First-principles data

Q: What does r²SCAN molecular dynamics give for the recoil ejection of SiH from the surface of H/Si(111) with one H atop every surface Si atom (kick 25° from the outward normal at a random open azimuth to the group SiH as a whole, which has 3 Si-Si bonds to the surface and whose Si lies 1.50 Å below the highest atom, 1.15 nm² cell at 0 K, one trajectory after a recoil of 10.03 eV)?
A: The rise in potential energy 93.36 fs into the simulation is 7.59 eV, the rise in potential energy 119.26 fs into the simulation is 7.45 eV and the rise in potential energy 149.94 fs into the simulation is 7.25 eV.

Task: estimate the r²SCAN molecular dynamics result for one impact of a neutral 6.8 eV Xe atom on bare Pt(111) (incident at 30° from the normal, on a line that passes 1.34 Å from Pt at the top and 1.09 Å from Pt at the top, slab at 0 K, depths below the host's highest atom, negative above it) (remark: one trajectory, not a mean).
Answer: rise in potential energy 1.3 fs into the simulation -0.06 eV, rise in potential energy 24 fs into the simulation -0.11 eV, rise in potential energy 44.4 fs into the simulation -0.11 eV, rise in potential energy 64.9 fs into the simulation 0.23 eV, rise in potential energy 87.4 fs into the simulation 2.80 eV and rise in potential energy 93 fs into the simulation 3.15 eV

Q: What does r²SCAN molecular dynamics give for the recoil ejection of F from the surface of initially bare W(110), then modified (added F: 1.2 per nm²) (kick along the outward normal to the F atom, which has 2 F-W bonds to the surface and is outermost, 0.85 nm² cell at 0 K, one trajectory after a recoil of 5.294 eV) (remark: the fragment may still share charge with the slab where its flight was stopped)?
A: The rise in potential energy 7.59 fs into the simulation is 0.99 eV, the rise in potential energy 16.44 fs into the simulation is 2.38 eV, the rise in potential energy 25.37 fs into the simulation is 3.27 eV, the rise in potential energy 38.54 fs into the simulation is 3.96 eV and the rise in potential energy 54.14 fs into the simulation is 4.19 eV.

Q: What does r²SCAN molecular dynamics give for one impact of a neutral 48 eV Ar atom on (0001) plane of graphite (normal incidence, impact parameters 0.08 and 1.36 Å to two top-layer C atoms, slab at 0 K, depth measured from the topmost host atom, positive inward) (remark: one trajectory, not a mean)?
A: The rise in potential energy 38.5 fs into the simulation is 36.20 eV, the rise in potential energy 80.7 fs into the simulation is 27.02 eV, the rise in potential energy 93.7 fs into the simulation is 25.62 eV, the rise in potential energy 105.2 fs into the simulation is 23.52 eV, the rise in potential energy 125.3 fs into the simulation is 21.43 eV and the rise in potential energy 135.3 fs into the simulation is 17.22 eV.

Task: estimate the r²SCAN molecular dynamics result for the recoil ejection of GeH from the surface of Si0.5Ge0.5(100)-(2×1), with one H on each dimer atom (kick along the outward normal to the group GeH as a whole, which has 1 Ge-Ge and 2 Ge-Si bonds to the surface and whose Ge lies 1.46 Å below the highest atom, 1.22 nm² cell at 0 K, one trajectory after a recoil of 9.53 eV).
Answer: rise in potential energy 10.32 fs into the simulation 0.83 eV, rise in potential energy 21.69 fs into the simulation 2.57 eV, rise in potential energy 35.46 fs into the simulation 4.43 eV, rise in potential energy 50.18 fs into the simulation 4.68 eV, rise in potential energy 68.05 fs into the simulation 5.55 eV and rise in potential energy 88.24 fs into the simulation 5.91 eV

Q: What does r²SCAN molecular dynamics give for one impact of a neutral 25 eV Ne atom on clean Cu(111) (θ_i = 0° from the normal, aim point 0.1 Å off the topmost Cu, impact parameter b = 0.10 Å (top Cu) and 1.36 Å (Cu, 2.1 Å deep), T_slab = 0 K, depth = 0 at the topmost host atom, positive downward) (remark: the pseudopotentials make the closest collision's repulsion too low; one trajectory, not a mean)?
A: The rise in potential energy 0.8 fs into the simulation is -0.01 eV, the rise in potential energy 5 fs into the simulation is 0.02 eV, the rise in potential energy 9.3 fs into the simulation is 0.34 eV, the rise in potential energy 13.6 fs into the simulation is 3.91 eV, the rise in potential energy 18.5 fs into the simulation is 19.23 eV and the rise in potential energy 23 fs into the simulation is 4.40 eV.

Task: estimate the r²SCAN molecular dynamics result for one impact of a neutral 25 eV Ar atom on bare monoclinic HfO2(-111) (incident along the normal, aimed at a point 0.1 Å from the highest Hf atom, on a line that passes 1.69 Å from O at the top and 0.10 Å from Hf 0.9 Å below the top, slab at 0 K, depths below the host's highest atom, negative above it) (remark: one trajectory, not a mean).
Answer: rise in potential energy 39.4 fs into the simulation 3.87 eV, rise in potential energy 48.5 fs into the simulation 3.63 eV, rise in potential energy 57.3 fs into the simulation 5.09 eV, rise in potential energy 66.1 fs into the simulation 5.67 eV, rise in potential energy 108 fs into the simulation 9.61 eV and rise in potential energy 150 fs into the simulation 9.32 eV

Q: What does r²SCAN molecular dynamics give for the recoil ejection of SiF2 from the surface of α-quartz SiO2(0001) with 9.7 F per nm² (17.83 eV center-of-mass recoil of SiF2 along the outward normal, with its Si atom 1.29 Å below the highest atom and 2 Si-O bonds to the substrate, cell area 1.44 nm², T = 0 K, one trajectory) (remark: may be off, as the trajectory didn't conserve energy well)?
A: The rise in potential energy 235.35 fs into the simulation is 13.13 eV, the rise in potential energy 295.35 fs into the simulation is 12.45 eV and the rise in potential energy 361.56 fs into the simulation is 12.36 eV.